Computed values

DFT (PBE) run on Ca2AsCl (space group P3m1), Ag substituting for Ca (6-fold site), under +1.5% of biaxial strain in the (0001) plane (on the ordered crystal's own axes), 1 in 18 finished: maximum local spin moment = 0.166 Bohr magnetons
DFT (PBEsol) run on AsNi₂SbZn₂ (space group P4mm), neutral antisite Sb on the As sublattice (Sb_As), 24-atom cell finished: mean radial displacement of the defect's first coordination shell (positive outward) = 0.090 Å, largest displacement of a host atom = 0.110 Å